compound; symmetry; system; theory; remark; result
rhombohedral intermetallic LaRh₃; R3̄m; r2SCAN-optimized geometry; LAK + Boltzmann transport with a constant mean free path; the same calculation in r2SCAN missed its lab check; "normal Hall coefficient at 295 K (low field along a, negative for n-type conduction) 0.218 ×10⁻¹⁰ m³/C; normal Hall coefficient at 295 K in a weak magnetic field parallel to c (negative for n-type conduction) 1.15 ×10⁻¹⁰ m³/C; ordinary R_H at 295 K (low-field limit, directional average, negative if electron-like) 0.529 ×10⁻¹⁰ m³/C"
substrate-free ultrathin film of anatase-type TiO₂ (parent space group I41/amd, (100) orientation, 8 cation layers); -; -2% in-plane biaxial strain, unpassivated; r2SCAN+rVV10; this method missed its lab check; "cation interlayer relaxation Δd_1,2 vs. bulk (counted from the surface inward, top and bottom averaged) -12.6 %; cation interlayer relaxation Δd_2,3 vs. bulk (counted from the surface inward, top and bottom averaged) 9.5 %; cation interlayer relaxation Δd_3,4 vs. bulk (counted from the surface inward, top and bottom averaged) -6.5 %; cation interlayer relaxation Δd_4,5 vs. bulk (counted from the surface inward, top and bottom averaged) 5.8 %"
Hf6CoBi2; P-62m; r2SCAN structure; DFT-r2SCAN; -; Fermi velocity averaged over the Fermi surface 4.04 ×10⁵ m/s
Al₂O₃ in the amorphous state; -; reaction Al-O + HF → Al-F + H-O of one molecule with one Al-O bond, lowest identified by screening such bonds; r2SCAN+rVV10; "barely checked against measurements; a learned potential made the glass; probably about 0.2 eV too low, to judge by coupled cluster on molecules; the search is unsure in glasses with a metal; the molecule may have easier ways to react"; energy of the transition state with respect to the separated reactants (free molecule and glass) -0.57 eV
amorphous In-Ga-Zn-O (In:Ga:Zn = 2:1:1); -; O atom (bonded to 3 In and 1 Ga at 1.86 to 2.44 Å), defect-free, melt-quenched sample 3; HSE06 on r2SCAN geometries; "such values missed their lab check; a learned potential made the glass"; NQCC C_Q for ¹⁷O -2.26 MHz
bare Mo(110) surface; -; "reaction MoO2Cl2 → MoO2Cl* + Cl* at a full inhibitor layer of butanoic acid (bound by nPrCOOH → C4H7O* + O* + ½ H2; 3.9 per nm²), less one molecule per cell,, 1.54 nm² surface unit cell, gas-phase pressure of 10 Pa"; transition-state theory on r2SCAN+rVV10; "not checked against measurements; with estimated vibrations"; log10 of the site-normalised forward rate (s⁻¹) at 400 °C, reverse step neglected 4.2
gaseous Ru(CH2CHCH2)2(cod); -; cod: 1,5-cyclooctadiene; PBE0-D3(BJ); -; "d_min(Ru-C), centre to ligand 2.168 Å; r_max(Ru–C) between the central atom and its ligands 2.249 Å; intrinsic atomic orbital (IAO) charge on the central Ru 0.79 e; Bader charge on the central Ru 0.73 e"
aqueous cleavage of the Si-N bond of SiF3-N(SiH3)2 (a cluster model of silicon nitride) by NH2OH (by its O); -; 3 additional explicit H₂O, etchant at 1 mol L⁻¹, associative reaction path; ωB97M-V/SMD//B3LYP-D4; this method missed its lab check; "relative Gibbs energy of intermediate 3 (adduct, 25 °C, separated reactants = 0) 13.2 kJ mol⁻¹; fourth transition-state free energy with respect to infinitely separated reactants (silicon–nitrogen bond cleavage, 25 °C) 22.4 kJ mol⁻¹; free energy of the product complex with respect to the isolated reactants at 25 °C -37.5 kJ mol⁻¹"
gas-phase dissociation Ni(CO)3(SMe2) → Ni(CO)2(SMe2) + CO; -; -; B2GP-PLYP-D3(BJ)//ωB97X-D3(BJ); not checked against measurements; bond cleavage energy at 0 K 1.57 eV
Si(110), with one F on each top Si atom; -; "etch step (*Si)SiF3 + *Si-F → *Si-*Si + SiF4(g) (SiF4 leaving, with a neighbour's F; once the site has reacted with 2 F2), 1.25 nm² cell"; r2SCAN+rVV10; "its k-points omit Γ, so the gap may be too wide; may include the relief of strain in an etched pit"; "highest occupied orbital energy ε_HOMO of the slab relative to E_vac (post-step, any volatile product removed) -6.98 eV; lowest unoccupied energy level of the slab relative to vacuum after the reaction step and removal of any gaseous product -5.09 eV"
the gas-phase dissociative ionization e⁻ + SiF2(OMe) → SiF(OMe) + F⁺ + 2 e⁻; -; -; CCSD(T)//ωB97X-D3(BJ); not checked against measurements; 0 K thermochemical limit for the reaction 21.80 eV
amorphous Si₃N₄, surface groups: 4.3 NH₂/nm² + 4.3 NH/nm²; -; "MoCl5 adsorbed on a full inhibitor layer of 1,2-ethanedithiol (bound by ethanedithiol + NH2* → C2H5S2* + NH3; 3.4 per nm²), less one molecule per cell,, cell footprint 1.16 nm²"; transition-state theory on HSE06-D3(BJ)//r2SCAN+rVV10; "not checked against measurements; one patch of a glass that a learned potential made; the reference layer relaxed to a lower form; the slab has a lower form; with estimated vibrations"; "k_B T² d ln k_des/dT for molecular desorption at 400 °C 1.37 eV; log10 of the molecular desorption rate constant in s⁻¹ at 250 °C 4.4; log10 of the molecular desorption rate constant in s⁻¹ at 400 °C 7.3; log10 of the molecular desorption rate constant in s⁻¹ at 550 °C 9.2"